BiInTe (Pnma) was studied in HSE06, where its Nv*K* for holes (HSE06) equals 2.7, its smallest eigenvalue of the HSE06 hole effective mass tensor equals 0.26 m_0, its HSE06 hole effective mass along the heaviest direction equals 3.54 m_0, its smallest HSE06-calculated vertical energy distance from the hole band to the next band near the VB edge equals 0.23 eV, its assured HSE06 complexity factor for holes equals 2.7 and its assured DOS mass md* for holes from HSE06 equals 0.84 m_0.
Zn3BeS4 (I-42m) was studied in HSE06, where its Nv*K* for holes (HSE06) equals 1.5, its smallest eigenvalue of the HSE06 hole effective mass tensor equals 0.81 m_0, its HSE06 hole effective mass along the heaviest direction equals 0.90 m_0, its smallest HSE06-calculated vertical energy distance from the hole band to the next band near the VB edge equals 0.03 eV, its assured HSE06 complexity factor for holes equals 1.5 and its assured DOS mass md* for holes from HSE06 equals 1.09 m_0.